| formula | symmetry | system | method | remark | result |
|---|---|---|---|---|---|
| sodium hexatitanate | P-1 | Zr dopant on a Ti site (site 2 of 3), 1 in 12 | r²SCAN | - | length of lattice vector a 3.746 Å; lattice parameter b 7.787 Å; unit-cell parameter c 9.256 Å; average distance from the dopant site to its 6 nearest neighbors 2.101 Å; ΔV/V (per-atom volumes) 1.308 % |
| intermetallic Fe7Ni2 | - | (0001)-oriented slab, about 7 Å thick ({111} on the underlying cubic axes), with Co for the outermost Fe | PBEsol+DMFT | - | largest lasting magnetic moment of any d shell in the paramagnetic regime 2.359 μB; largest equal-time local magnetic moment of any d shell 2.642 μB |
| intermetallic MgRuIn2(010) | Cmcm | 10.5 Å film | r²SCAN | - | calculated band gap 0.0 eV |
| orthorhombic AgCNS | Pnnm | W dopant on an Ag site, 1 in 8 | AM05 | doubtful | calculated energy separation between the highest filled and lowest empty states 0.108 eV |
| intermetallic BaCaZn | P4/mmm | - | SevenNet-0 (machine-learned potential) | - | second-order elastic constant C44 6.66 GPa; Poisson's ratio (Voigt–Reuss–Hill average) 0.305 |
| MgSn2O3 | Pmmn | sheet, 2 layers | rVV10 | - | cleavage energy 0.4 J/m² |
| cesium manganese bismuth chloride CsMnBiCl6 | P312 | neutral vacant Cl site, 27-atom cell, from the pure elements | LDA | doubtful: it includes the strain energy of another functional's geometry | formation energy 3.1 eV |
| yttrium scandium nitride Y5ScN6 | C2/m | - | r2SCAN+rVV10 | - | average volume per atom 14 A^3/atom |
| HCrO2 | Cc | neutral vacant O site (site 2 of 2), 32-atom cell, from the pure elements | PBEsol | doubtful: it relaxed to a cell whose proportions differ from the given one's by over 8% | formation energy 5.1 eV |
| cesium hydrosulfide(101) | I4/m | 18.0 Å film | PBEsol | - | calculated direct band gap 3.313 eV |
| manganese rhodium phosphide MnRhP | Pnma | - | r²SCAN | - | near-Fermi-level density of states (DOS, window half-width ≈ 0.4 eV) 0.371 states/eV per atom; spin polarization near the Fermi level -11.73 %; Voigt–Reuss–Hill shear modulus 70.41 GPa; aggregate Young's modulus Y (VRH) 183.5 GPa; largest atomic spin magnetic moment 3.652 μB; Poisson's ratio (Voigt–Reuss–Hill average) 0.303 |
| Ba2Rh3PdSb4 | P-4m2 | neutral Sb vacancy (site 3 of 3), 30-atom cell | rMS-RPBEl | - | near-Fermi-level density of states (DOS, window half-width ≈ 0.4 eV) 0.566 states/eV per atom |
| intermetallic La2YSc(11-20) | R3m | 3.5 Å film | HSE06 | - | near-Fermi-level density of states (DOS, window half-width ≈ 0.2 eV) 1.582 states/eV per atom |
| MnSc2TeO8 | Cmmm | Se dopant on a Te site, 1 in 4 | PBEsol | - | total spin moment m_s of the cell 12 μB; largest atomic spin magnetic moment 2.504 μB |
| intermetallic Ti3TaMo8(001) | Immm | 14.3 Å film | SG4 | - | near-Fermi-level density of states (DOS, window half-width ≈ 0.2 eV) 0.994 states/eV per atom |
| IrNiCu4 | P4/mmm | - | SevenNet-l3i5 (machine-learned potential) | - | incompressibility 178 GPa |
| NaGaO2 | - | (010) film, about 7 Å thick, with Cu for the outermost Na | HISS | - | valence band maximum below the vacuum level 7.3 eV |
| intermetallic Hf5MoCu2 | Fmmm | - | r²SCAN | - | near-Fermi-level density of states (DOS, window half-width ≈ 0.4 eV) 0.933 states/eV per atom |
| gallium aluminum selenide GaAlSe3 | Cmc21 | - | GW (G0W0 from r2SCAN) | - | calculated direct band gap 3.123 eV |
| Sr3Al2SnGe | Imm2 | - | r²SCAN | - | length of lattice vector a 4.364 Å; lattice parameter b 4.935 Å; unit-cell parameter c 19.60 Å |
| vanadium palladium sulfide VPdS2 | P-6m2 | (11-20) slab, 7.7 Å film | HSEsol | doubtful: it includes the strain energy of another functional's geometry | γ_surf 1.2 J/m² |
| Sc6RuGe2 | P-62m | (10-10) surface, 12.5 Å film | PBEsol | - | calculated band gap 0.0 eV |
| Co2Mn2SiGe | Pmn21 | - | PET-OMat-S (machine-learned potential) | - | Voigt–Reuss–Hill shear modulus 68.71 GPa; aggregate Young's modulus Y (VRH) 179.9 GPa; highest phonon frequency at q = 0 for the cell used in the calculation 405.0 cm⁻¹; mixing energy relative to MnCoSi and MnCoGe in the Pnma structure 3.964 meV per atom; Poisson's ratio (Voigt–Reuss–Hill average) 0.309; aggregate compressional wave velocity V_P 5.841 km/s |
| TiMo4 | R-3m | - | optB86b-vdW | - | near-Fermi-level density of states (DOS, window half-width ≈ 0.2 eV) 0.558 states/eV per atom |